DFT results

crystal & symmetry & method & remark & E$_{f}$ [eV atom⁻¹] \\
\hline
AuPtRhHf & No. 47 & DFT-LDA & - & -0.9 \\
Mo$_{2}$W$_{2}$NbC$_{5}$ & No. 156 & HSE06 hybrid DFT & doubtful: it includes the strain energy of another functional's geometry & -0.2 \\